Task: estimate the DFT-HSE06 result for ordered In0.8Al0.2Sb0.6As0.4 [Imm2, #44].
Answer: calculated smallest direct gap 0.461 eV and hole mass (harmonic mean over directions) 0.081 m_e

Q: What does mTASK give for chalcopyrite ZnGeAs2 [I-42d]?
A: The calculated smallest direct gap is 1.112 eV.
Experimentally, ZnGeAs2 (I-42d) has a band gap of 1.15 eV (chalcopyrite, 300 K).

Task: estimate the DD-RSH-CAM result for ZnWO4 (zinc tungsten oxide) [P2/c, #13] (-1% uniaxial strain along [010]).
Answer: calculated smallest direct gap 5.782 eV

Q: What does DFT-PBEsol give for GeO7Sc2Si [Cm, #8] (-1.5% biaxial strain in the (001) plane)?
A: The calculated smallest direct gap is 4.729 eV.